Calculated properties

Compound; Case; Functional; Remark; Result
the reaction CH3CH2I* → C2H5* + I* on Ru(0001) precovered with 2.0 CH2CHCHCH2 per nm²; 1.02 nm² cell; harmonic transition-state theory on rev-vdW-DF2; "this method missed its lab check on clean surfaces' barriers; the barrier may be too low, as DFT didn't follow the whole path"; "log10 of the rate constant of the forward reaction in s⁻¹ at 200 °C 11.7; log10 of the rate constant of the forward reaction in s⁻¹ at 300 °C 12.0; log10 of the rate constant of the forward reaction in s⁻¹ at 400 °C 12.3; log10 kb (s⁻¹ per site, unit coverages) at 300 °C -2.3"
the reaction AlI3* → AlI2* + I* on Al-terminated γ-TiAl(110) precovered with 17.5 F per nm²; 1.37 nm² cell; harmonic transition-state theory on rev-vdW-DF2; "this method missed its lab check on clean surfaces' barriers; the surface itself rearranges; the layer rearranges into a higher form than its reference, and a lower one may exist; it may split as it lands; the layer has a lower arrangement that the search missed; the layer rearranges into a lower form than its reference; the search may have missed a lower arrangement of the layer; may include a further rebuilding of the surface; the path may rise further; only an estimate, as no saddle converged; may be too fast, as any rise to the separated fragments isn't counted"; "log10 of the rate constant of the forward reaction in s⁻¹ at 200 °C 8.1; log10 of the rate constant of the forward reaction in s⁻¹ at 300 °C 8.8; log10 of the rate constant of the forward reaction in s⁻¹ at 400 °C 9.3"
the reaction AlCl2I* → AlClI* + Cl* on Al-terminated D023-ZrAl3(110); -; harmonic transition-state theory on r2SCAN+rVV10//rev-vdW-DF2; the same calculation in rev-vdW-DF2 missed its lab check on barriers; "log10 of the rate constant of the forward reaction in s⁻¹ at 200 °C 11.3; log10 of the rate constant of the forward reaction in s⁻¹ at 300 °C 11.6; log10 of the rate constant of the forward reaction in s⁻¹ at 400 °C 11.7; log10 kb (s⁻¹ per site, unit coverages) at 300 °C 10.9; log10 γ at 300 °C, γ = reaction probability per gas-surface collision 0.0"
the reaction Al(CH3CH(CH2)CH3)3Br* + TaBr4* → Al(CH3CH(CH2)CH3)2Br* + Ta(CH3CH(CH2)CH3)Br4* on Al-terminated Al3Ta(110); -; harmonic transition-state theory on RPBE//rev-vdW-DF2; a much lower path may exist; "base-10 logarithm of the per-site forward rate constant in s⁻¹ at 200 °C and unit coverages -12.1; base-10 logarithm of the per-site forward rate constant in s⁻¹ at 300 °C and unit coverages -7.9; base-10 logarithm of the per-site forward rate constant in s⁻¹ at 400 °C and unit coverages -5.0; log10 kb (s⁻¹ per site, unit coverages) at 300 °C 1.5"
scission of surface-bound CHCHCCHCHCHC into surface-bound CCHCHCHC and C2H2 on Rh(100); -; harmonic transition-state theory on optB88-vdW//rev-vdW-DF2; the same calculation in rev-vdW-DF2 missed its lab check on barriers; "log10 of the rate constant of the forward reaction in s⁻¹ at 200 °C 1.3; log10 of the rate constant of the forward reaction in s⁻¹ at 300 °C 3.4; log10 of the rate constant of the forward reaction in s⁻¹ at 400 °C 4.9; log10 kb (s⁻¹ per site, unit coverages) at 300 °C 0.9"
decomposition of adsorbed CH3CCHC to adsorbed CH2CCHC and adsorbed H on silicon-terminated HfSi(210) (indexed with b < c < a); -; harmonic transition-state theory on rev-vdW-DF2; this method missed its lab check on barriers; "log10 of the rate constant of the forward reaction in s⁻¹ at 200 °C 4.9; log10 of the rate constant of the forward reaction in s⁻¹ at 300 °C 6.3; log10 of the rate constant of the forward reaction in s⁻¹ at 400 °C 7.3; log10 kb (s⁻¹ per site, unit coverages) at 300 °C 8.4"
AlH(CH3)2* → AlH(CH3)* + CH3* on the (110) face of NiAl, Al/Ni-terminated, with 3.2 PF3 nm⁻² preadsorbed; slab cell with a surface area of 0.94 nm²; harmonic transition-state theory on rev-vdW-DF2; this method missed its lab check on clean surfaces' barriers; "log10 of the rate constant of the forward reaction in s⁻¹ at 200 °C 9.1; log10 of the rate constant of the forward reaction in s⁻¹ at 300 °C 9.7; log10 of the rate constant of the forward reaction in s⁻¹ at 400 °C 10.2; log10 kb (s⁻¹ per site, unit coverages) at 300 °C 8.0; log10(reaction probability per collision from the gas) at 300 °C, site blocking by the layer ignored 0.0"
cyclo[C(CH2O)CHCHCHCH]* + O* → cyclo[C(CHO)CHCHCHCH]* + OH* on Ir(100); -; harmonic transition-state theory on rev-vdW-DF2; this method missed its lab check on barriers; "base-10 logarithm of the per-site forward rate constant in s⁻¹ at 200 °C and unit coverages 1.5; base-10 logarithm of the per-site forward rate constant in s⁻¹ at 300 °C and unit coverages 3.5; base-10 logarithm of the per-site forward rate constant in s⁻¹ at 400 °C and unit coverages 5.0; log10 kb (s⁻¹ per site, unit coverages) at 300 °C 2.1"
Cl abstraction from adsorbed SiClN(C(CH3)(NCH(CH3)2))(CH(CH3)2) to give adsorbed SiN(C(CH3)(NCH(CH3)2))(CH(CH3)2) and adsorbed Cl on the Ni/Si-terminated NiSi(010) surface (axes b < a < c); -; harmonic transition-state theory on r2SCAN+rVV10//rev-vdW-DF2; the same calculation in rev-vdW-DF2 missed its lab check on barriers; "log10 of the rate constant of the forward reaction in s⁻¹ at 200 °C 6.6; log10 of the rate constant of the forward reaction in s⁻¹ at 300 °C 7.7; log10 of the rate constant of the forward reaction in s⁻¹ at 400 °C 8.4"
reaction Al(Me-amd)Cl2* → AlCl2* + Me-amd* on Al-terminated Ni2Al3(10-11); Me-amd: N,N'-dimethylacetamidinate; harmonic transition-state theory on optB88-vdW//rev-vdW-DF2; "the same calculation in rev-vdW-DF2 missed its lab check on barriers; the barrier may be far too high, as the path may not begin at the reactant's lowest pose"; "log10 of the rate constant of the forward reaction in s⁻¹ at 200 °C 7.8; log10 of the rate constant of the forward reaction in s⁻¹ at 300 °C 9.0; log10 of the rate constant of the forward reaction in s⁻¹ at 400 °C 9.8; log10 kb (s⁻¹ per site, unit coverages) at 300 °C 8.7; log10 γ at 300 °C, γ = reaction probability per gas-surface collision 0.0"
splitting of surface-bound SiBr2I2 into surface-bound SiBrI2 and one bromine adatom on the molybdenum/silicon-terminated (110) face of tetragonal MoSi2; -; harmonic transition-state theory on optB88-vdW//rev-vdW-DF2; "the same calculation in rev-vdW-DF2 missed its lab check on barriers; the barrier may be too low, as DFT didn't follow the whole path"; "log10 of the rate constant of the forward reaction in s⁻¹ at 200 °C 10.0; log10 of the rate constant of the forward reaction in s⁻¹ at 300 °C 10.4; log10 of the rate constant of the forward reaction in s⁻¹ at 400 °C 10.7; log10 kb (s⁻¹ per site, unit coverages) at 300 °C 3.4; log10 γ at 300 °C, γ = reaction probability per gas-surface collision 0.0"
decomposition Si(CH3)2(CHCH2)* → Si(CH3)(CHCH2)* + CH3* on θ-CuAl2(101) with Al/Cu termination; -; harmonic transition-state theory on RPBE//rev-vdW-DF2; -; "log10 of the rate constant of the forward reaction in s⁻¹ at 200 °C 2.9; log10 of the rate constant of the forward reaction in s⁻¹ at 300 °C 4.6; log10 of the rate constant of the forward reaction in s⁻¹ at 400 °C 5.9"
the reaction Al(EtCp)(CH3)2* → Al(EtCp)(CH3)* + CH3* on Al-terminated RuAl(100); -; harmonic transition-state theory on rev-vdW-DF2; "this method missed its lab check on barriers; an adsorbate's ring lies on the surface, and has nearly left its metal"; "log10 of the rate constant of the forward reaction in s⁻¹ at 200 °C 3.0; log10 of the rate constant of the forward reaction in s⁻¹ at 300 °C 4.9; log10 of the rate constant of the forward reaction in s⁻¹ at 400 °C 6.2"
W(110): cyclo[CH(O)CHCHCHCHCH]* → cyclo[CCHCH(O)CHCHCH]* + H*; -; harmonic transition-state theory on optB88-vdW//rev-vdW-DF2; the same calculation in rev-vdW-DF2 missed its lab check on barriers; "log10 of the rate constant of the forward reaction in s⁻¹ at 200 °C 7.1; log10 of the rate constant of the forward reaction in s⁻¹ at 300 °C 8.1; log10 of the rate constant of the forward reaction in s⁻¹ at 400 °C 8.9; log10 kb (s⁻¹ per site, unit coverages) at 300 °C 3.3"
reaction HfH(NH2)CpCl2* → HfH(NH2)Cl2* + (Cp)* on Hf/N-terminated HfN(100); -; harmonic transition-state theory on r2SCAN+rVV10//rev-vdW-DF2; the same calculation in rev-vdW-DF2 missed its lab check on barriers; "log10 of the rate constant of the forward reaction in s⁻¹ at 200 °C 4.3; log10 of the rate constant of the forward reaction in s⁻¹ at 300 °C 5.8; log10 of the rate constant of the forward reaction in s⁻¹ at 400 °C 6.8; log10 kb (s⁻¹ per site, unit coverages) at 300 °C 1.5"
reaction Si3H8* → SiH3SiH2* + SiH3* on Si-terminated CoSi2(111) precovered with 3.4 acac per nm²; 1.49 nm² cell, acac: acetylacetonate; harmonic transition-state theory on RPBE//rev-vdW-DF2; "the layer has a lower arrangement that the search missed; the barrier may be too low, as DFT didn't follow the whole path; the reactant is unbound in this method, so this means little"; "log10 of the rate constant of the forward reaction in s⁻¹ at 200 °C -11.5; log10 of the rate constant of the forward reaction in s⁻¹ at 300 °C -7.5; log10 of the rate constant of the forward reaction in s⁻¹ at 400 °C -4.7"